First-principles data

When the gas-phase reaction AlMe3 + HF → AlMe2F + CH4 is calculated with PBE0-D3(BJ), the magnitude of the imaginary frequency at the transition state is 324 cm^-1, the interatomic distance between fluorine and hydrogen in the transition state, for the bond that breaks is 1.021 Å, the interatomic distance between aluminum and carbon in the transition state, for the bond that breaks is 2.062 Å, the r‡(C···H), forming is 1.657 Å and the r‡(Al···F), forming is 2.004 Å.
We ran LDA on a (101)-oriented TiO₂/SiO₂ superlattice in the rutile structure (2/2 periodicity in cation planes, lattice fixed at its zero-stress parameters, space group P21/c, directions as in ideal rutile, single domain at T = 0 K) (remark: the same calculation in r2SCAN+rVV10 missed its lab check; undoped rutile TiO2 comes out much too soft) and found that its average total (electronic + ionic) dielectric constant is 28.1, its static εr normal to the layers is 22.2, its εs along a is 26.4, its static permittivity εb is 36.8 and its c-axis static κ is 20.9.
We ran rev-vdW-DF2 on Mo(CH2CHCH2)Cp adsorbed on Mo(110) and found that its shortest bond from adsorbate Mo to surface Mo is 2.56 Å, its minimum adsorbate–surface C–Mo distance is 2.13 Å, its minimum adsorbate–surface H–Mo distance is 2.15 Å, its longest Mo-C bond length in the adsorbate is 2.42 Å and its d_max(C-C) within the adsorbate is 1.51 Å.
We ran LAK + defect scattering theory on P substituting for V in an off-center position in VSi₂ (space group P6₂22) (remark: not checked against measurements; only the initial slope, as a whole at.% may add far less) and found that its Tr(Δρ0)/(3c) (c → 0) is 77.2 μΩ cm per at.%.
We ran ωB97M-V/SMD//B3LYP-D4 on the aqueous cleavage of the Sn-O bond of Sn(OH)3-OIn(OH)2(H2O) (a cluster model of an oxide of In, Ga, Zn or Sn, such as IGZO or ITO) by HF with H3O⁺ (etchant conc. 1 M, its parts pre-associated, 3 added explicit waters, alternate to the lowest path located, metal takes up the entering group first) (remark: this method missed its lab check; the metal has fewer neighbors than in many solids, so may react far more easily than its film; the metal may hold too few waters; ωB97M-V's barriers on metals are below measured ones; forms with a further bridge, which can be much lower, were left out) and found that its Gibbs energy of activation at 25 °C taken as the largest increase from the reactants or any preceding minimum is 58.6 kJ mol⁻¹.
When HNMe2 adsorbed on hydroxylated bixbyite In2O3(111), with 3.4 bridging OH per nm² (molecular adsorbate, areal density 0.56 nm⁻²) is calculated with r2SCAN+rVV10, the surface preparation energy (distortion to the adsorption geometry) is 0.26 eV, the adsorbate preparation energy is 0.05 eV, the interaction energy between the distorted adsorbate and distorted surface is -1.67 eV and the nonlocal dispersion contribution to the adsorption energy is -0.33 eV.
When the gas-phase dissociation SiF2(NEtMe) → SiF2 + NEtMe is calculated with PBE0-D3(BJ)//ωB97X-D3(BJ) (remark: not checked against measurements), the dissociation energy at 0 K is 2.09 eV.
When an isolated pair of neutral Al and I atoms (lowest electronic state found, relative to the separate atoms) is calculated with scalar-relativistic LDA (remark: not checked against measurements), the E_int at R = 2 Å is -2.134 eV and the E_int at R = 2.2 Å is -3.838 eV.
When C at the Σ7 symmetric tilt GB with (321) boundary plane and [1̄11] rotation axis in fcc Cu (most stable interstitial segregation site, A = 0.96 nm² per solute atom) is calculated with r²SCAN (remark: this method missed its lab check), the solute binding energy relative to an interstitial site in bulk Cu, negative if bound is -0.70 eV.
We ran transition-state theory on optB88-vdW//r2SCAN+rVV10 on trimethylaluminium adsorbed on a full inhibitor layer of butanethiol (bound by BuSH → C4H9S* + ½ H2; 5.7 per nm²), less one molecule per cell, on clean Ru(0001) (1.57 nm² periodic slab, gas held at 10 Pa) (remark: not checked against measurements; with estimated vibrations) and found that its log10(equilibrium coverage) of the molecularly adsorbed species at 250 °C, as a fraction of sites and with reactions neglected is -7.2.
When the reaction O-H* + Mo(cht)(CO)3 → O-Mo(CO)3(cht·H)* (Mo(cht)(CO)3 = tricarbonyl(cycloheptatriene)molybdenum) on β-Si3N4(0001) with 6.0 OH and 6.0 NH per nm² (1.50 nm² cell) is calculated with rev-vdW-DF2//r2SCAN+rVV10 (remark: r2SCAN+rVV10 missed its lab check on barriers; the slab has a lower form), the transition-state energy relative to the adsorbed state is 1.29 eV and the ΔE‡ relative to the separated reactants is 0.64 eV.
We ran HISS + one-dimensional multiphonon theory with HSE06 coupling on the (C_{Ge} + Hᵢ) complex in diamond-cubic Ge (space group Fd3̄m) (spin state with total moment 1 μB for defect charge 0 and 0 μB for defect charge -1, metastable form of the defect at charge -1) (remark: such values missed their lab check badly, and real capture can be far faster) and found that its electron capture cross-section σn at room temperature via direct multiphonon emission, defect charge q = 0 before capture is 4.7e-14 cm².